Calculated properties

AlAu6Pd2, film, in (100) orientation,, thickness ≈ 14 Å, indices referred to the ordered cell, Ag substituted for the outermost Au by GGA-PBEsol -> mean distance to the closest neighbouring atom 2.670 Å, distance between the outermost atomic planes 12.85 Å, first-neighbor distance from a substitutional site to the film's host atoms 2.777 Å
VNb4Ge3(101) (I4/mcm), 11.2 Å thick by r²SCAN -> mean distance to the closest neighbouring atom 2.601 Å, film thickness (nucleus to nucleus) 9.747 Å, shortest nearest-neighbor distance 2.429 Å
NiFe2(001) (Cmcm), 3.4 Å thick by GGA-PBEsol -> mean distance to the closest neighbouring atom 2.357 Å, film thickness (nucleus to nucleus) 1.770 Å, shortest nearest-neighbor distance 2.337 Å
ordered Ga0.75Al0.25As(11-20) (P3m1), 4.0 Å thick by r²SCAN -> mean distance to the closest neighbouring atom 2.389 Å, film thickness (nucleus to nucleus) 2.427 Å, shortest nearest-neighbor distance 2.385 Å
ThSb(110) (Pm-3m), 13.5 Å thick by r²SCAN -> mean distance to the closest neighbouring atom 3.280 Å, film thickness (nucleus to nucleus) 11.12 Å, shortest nearest-neighbor distance 3.193 Å
CuNiZr4(101) (P4/mcc), 4.0 Å thick by r²SCAN -> mean distance to the closest neighbouring atom 2.541 Å, film thickness (nucleus to nucleus) 2.536 Å, shortest nearest-neighbor distance 2.417 Å
In2AgSr(11-20) (R-3m), 4.7 Å thick by r²SCAN -> mean distance to the closest neighbouring atom 2.983 Å, film thickness (nucleus to nucleus) 2.579 Å, shortest nearest-neighbor distance 2.813 Å
ordered Ga0.8Al0.2Sb(100) (I-4), 4.8 Å thick by GGA-PBEsol -> mean distance to the closest neighbouring atom 2.693 Å, film thickness (nucleus to nucleus) 4.081 Å, shortest nearest-neighbor distance 2.663 Å
CaZn4Al2 (I4/mmm), (101) surface, 4.1 Å film by r²SCAN -> mean distance to the closest neighbouring atom 2.648 Å, film thickness (nucleus to nucleus) 2.479 Å, shortest nearest-neighbor distance 2.513 Å
In3Pd2(100) (P4/mbm), 7.3 Å thick by r²SCAN -> mean distance to the closest neighbouring atom 2.708 Å, film thickness (nucleus to nucleus) 5.955 Å, shortest nearest-neighbor distance 2.679 Å
GaRhSr(101) (P4/nmm), 11.2 Å thick by r²SCAN -> mean distance to the closest neighbouring atom 2.647 Å, film thickness (nucleus to nucleus) 10.62 Å, shortest nearest-neighbor distance 2.409 Å
antifluorite Mg2C(110), 7.7 Å thick by r²SCAN -> mean distance to the closest neighbouring atom 2.269 Å, film thickness (nucleus to nucleus) 5.774 Å, shortest nearest-neighbor distance 2.224 Å
Ta6Mo (I4/mmm), (001) surface, 11.5 Å film by r²SCAN -> mean distance to the closest neighbouring atom 2.763 Å, film thickness (nucleus to nucleus) 9.479 Å, shortest nearest-neighbor distance 2.738 Å
Sc6SiSe5 (C2/m), (010) surface, 17.2 Å film by r²SCAN -> mean distance to the closest neighbouring atom 2.638 Å, film thickness (nucleus to nucleus) 15.71 Å, shortest nearest-neighbor distance 2.511 Å
CuMn2As2O8(001) (P-1), 6.2 Å thick by r²SCAN -> mean distance to the closest neighbouring atom 1.755 Å, film thickness (nucleus to nucleus) 4.786 Å, shortest nearest-neighbor distance 1.664 Å
CoZr3Ge2(100) (Pnma), 10.6 Å thick by r²SCAN -> mean distance to the closest neighbouring atom 2.526 Å, film thickness (nucleus to nucleus) 10.36 Å, shortest nearest-neighbor distance 2.352 Å